Simulation summary

Crystal, Space group, Functional, Result
monoclinic ZnMoF5, "P21/c, No. 14", r2SCAN+U, ⟨q_Bader⟩(Zn) 1.54 e; ⟨q_Bader⟩(Mo) 2.21 e; ⟨q_Bader⟩(F) -0.75 e
hexagonal BaLa2Zn6, "P6/mmm, No. 191", r2SCAN, ⟨q_Bader⟩(Ba) 1.11 e; ⟨q_Bader⟩(La) 1.37 e; ⟨q_Bader⟩(Zn) -0.64 e
La4Mg3Al, R-3m, r2SCAN, ⟨q_Bader⟩(La) 0.77 e; ⟨q_Bader⟩(Mg) -0.46 e; ⟨q_Bader⟩(Al) -1.73 e
tetragonal Hf2Ru5GaB2, "P4/mbm, No. 127", r2SCAN, ⟨q_Bader⟩(Hf) 1.74 e; ⟨q_Bader⟩(Ru) -0.61 e; ⟨q_Bader⟩(Ga) 0.28 e; ⟨q_Bader⟩(B) -0.35 e